Simulation summary

Compound  Symmetry  Case  Method  Remark  Formation energy [eV]
CsGaBr4  Pnma  neutral Br vacancy defect (v_Br) (site 1 of 3), relative to the pure elements, supercell of 24 atoms  DFT (LDA)  doubtful: it includes the strain energy of another functional's geometry  2.95
YRh2NiSi2  Imma  neutral Y vacancy defect (v_Y), relative to the pure elements, supercell of 36 atoms  DFT (r2SCAN)  -  3.69
Cd4HfSnO8  P2/m  neutral Cd vacancy defect (v_Cd) (site 2 of 2), relative to the pure elements, supercell of 28 atoms  SevenNet-l3i5 (machine-learned potential)  -  3.84
InAu2Bi  Pm  neutral Au interstitial (Au_i), relative to the pure elements, supercell of 24 atoms  hybrid DFT (HSE06)  doubtful: it includes the strain energy of another functional's geometry  0.75
MgPtCu4  F-43m  neutral antisite Cu on the Mg sublattice (Cu_Mg), relative to the pure elements, supercell of 24 atoms  hybrid DFT (HSE06)  doubtful: it includes the strain energy of another functional's geometry  1.35
Nb4InGaB2  P-6m2  neutral B vacancy defect (v_B), relative to the pure elements, supercell of 32 atoms  PET-OMat-S (machine-learned potential)  -  2.76
SnSi6  C2/m  neutral Sn vacancy defect (v_Sn), 42-atom cell, Sn-rich growth conditions  MACE-MPA-0 (machine-learned potential)  -  1.46
TaW4S9Te  R3m  neutral F interstitial (F_i), relative to the pure elements, supercell of 45 atoms  r2SCAN+rVV10  doubtful: the cells may differ in a second way, such as a distortion that only some of them made, so their differences needn't come from the stated change  -0.83
Ga7P2As3Sb2  P1  neutral Sb vacancy defect (v_Sb) (site 1 of 2), relative to the pure elements, supercell of 28 atoms  MACE-MPA-0 (machine-learned potential)  -  2.04
Ga3NPAs  P3m1  neutral P vacancy defect (v_P) (site 1 of 2), relative to the pure elements, supercell of 48 atoms  MACE-MPA-0 (machine-learned potential)  -  2.33
HfZr3Al2C2  P3m1  neutral Al vacancy (next to 6 Al and 6 Zr), 32-atom cell, from the pure elements  LAK  doubtful: it includes the strain energy of another functional's geometry  2.68
HfPd2In  P4/mmm  neutral Hf vacancy, 32-atom cell, from the pure elements  DFT (r2SCAN)  -  2.61